First-principles data

According to SevenNet-0 (machine-learned potential), Ga2AsBi (P3m1) (uniaxial strain ∥ [1-100]: +1%) has an E_strain of 0.313 meV/atom and a uniaxial stress (+ tensile, − compressive) of 0.367 GPa.
According to PBE+D3(BJ), ZrI4 (C2/c) (biaxial ε∥ = -0.75%, (001) plane) has an E_strain of 0.341 meV/atom and a mean in-plane normal stress in the tension-positive convention of -0.181 GPa.
At the MACE-MPA-0 (machine-learned potential) level, ordered HfSn0.5Si0.5O4 (I-4m2) ((001)-plane biaxial strain: +2%, cell clamped out of plane) shows an E_strain of 12.08 meV/atom and a mean in-plane normal stress in the tension-positive convention of 7.476 GPa.
At the MACE-MPA-0 (machine-learned potential) level, YGdO2 (R3m) (biaxial ε∥ = +1%, (0001) plane) shows an E_strain of 1.990 meV/atom and a mean in-plane normal stress in the tension-positive convention of 1.628 GPa.
At the AM05 level, ordered Mg0.5Cd0.25Zn0.25O (Pm) (sheared by +1.12% between the [001] and [010] axes) shows an E_strain of 0.151 meV/atom and a stress in shear of 0.334 GPa.
At the GFN1-xTB (tight binding) level, a sheet of SnTi3Se8 (both in-plane lattice constants changed by -1%) shows an E_strain of 1.080 meV/atom and an average in-plane stress σ2D (+ tensile, − compressive) of -0.473 N/m.
According to PET-OMat-S (machine-learned potential), Sn4Ge2Se3Te3 (P3m1) (sheared by +6.75% between the [0001] and [11-20] axes) has an E_strain of 9.267 meV/atom and a stress in shear of 1.557 GPa.
At the rigid-ion Morse (force field) level, Ti3CaBa2O9 (Cmmm) (sheared by +1.2% between the [001] and [100] axes) shows an E_strain of 0.695 meV/atom and a stress in shear of 1.503 GPa.